Q: What does GGA-PBEsol give for cobalt metal in P6₃/mmc ((0001)[1-100] shear at a constant hydrostatic pressure of 8 GPa, other stress components relaxed, stress and strain relative to the hydrostatic state)?
A: The enthalpy of deformation (1.4% strain in shear) is 0.7 meV/atom, the enthalpy of deformation (3.5% strain in shear) is 4.7 meV/atom, the enthalpy of deformation (7% strain in shear) is 18.2 meV/atom, the enthalpy of deformation (8.8% strain in shear) is 27.4 meV/atom, the enthalpy of deformation (9.6% strain in shear) is 31.8 meV/atom and the enthalpy of deformation (10.5% strain in shear) is 37.2 meV/atom.

Q: What does r²SCAN give for scandium trialuminide in Pm-3m (L1_2 structure, at 4 GPa hydrostatic pressure, shear on (111) along [11-2], other stresses relaxed, stress and strain measured from the pressurized state)?
A: The enthalpy of deformation (19.8% strain in shear) is 117.5 meV/atom, the enthalpy of deformation (21% strain in shear) is 127.9 meV/atom, the enthalpy of deformation (22.8% strain in shear) is 142.2 meV/atom and the enthalpy of deformation (24.5% strain in shear) is 155.9 meV/atom.

Q: What does r²SCAN give for indium monoarsenide in F-43m ((111)[11-2] shear at a constant hydrostatic pressure of 4 GPa, other stress components relaxed, stress and strain relative to the hydrostatic state)?
A: The enthalpy of deformation (21% strain in shear) is 60.3 meV/atom, the enthalpy of deformation (24.5% strain in shear) is 77.7 meV/atom, the enthalpy of deformation (28% strain in shear) is 96.0 meV/atom, the enthalpy of deformation (31.5% strain in shear) is 114.7 meV/atom, the enthalpy of deformation (35% strain in shear) is 133.4 meV/atom and the enthalpy of deformation (38.5% strain in shear) is 151.3 meV/atom.